{"compound": "SnInPd", "space_group": "P3m1", "system": "(11-20)-oriented surface, 8.6 Å film", "method": "r2SCAN meta-GGA", "remark": "doubtful", "DOS near EF (about ±0.2 eV) [states/eV per atom]": 0.435}
{"compound": "BaCu2PAs", "space_group": "I4mm", "system": "(100) surface, 6.1 Å film", "method": "DFT (PBEsol)", "remark": "doubtful", "DOS near EF (about ±0.2 eV) [states/eV per atom]": 0.628}
{"compound": "AuGa2", "system": "(111) film, about 14 Å thick, with Sb for the outermost Ga", "method": "r2SCAN+rVV10", "DOS near EF (about ±0.2 eV) [states/eV per atom]": 0.321}
{"compound": "RhLi", "space_group": "P-6m2", "system": "(11-20)-oriented surface, 5.3 Å film", "method": "DFT (PBEsol)", "remark": "doubtful", "DOS near EF (about ±0.2 eV) [states/eV per atom]": 1.327}
{"compound": "Hg2K", "space_group": "Imma", "system": "(100)-oriented surface, 10.2 Å film", "method": "BLYP", "DOS near EF (about ±0.2 eV) [states/eV per atom]": 0.484}
{"compound": "MoTiGeSi3", "space_group": "C2", "system": "(100)-oriented surface, 4.1 Å film", "method": "DFT (PBEsol)", "DOS near EF (about ±0.2 eV) [states/eV per atom]": 0.508}
{"compound": "VHfB2", "space_group": "Pmn21", "method": "r2SCAN+SOC", "DOS near EF (about ±0.2 eV) [states/eV per atom]": 0.397}
{"compound": "VWHfC3", "space_group": "P3m1", "system": "(11-20)-oriented surface, 7.8 Å film", "method": "DFT (PBEsol)", "DOS near EF (about ±0.2 eV) [states/eV per atom]": 0.434}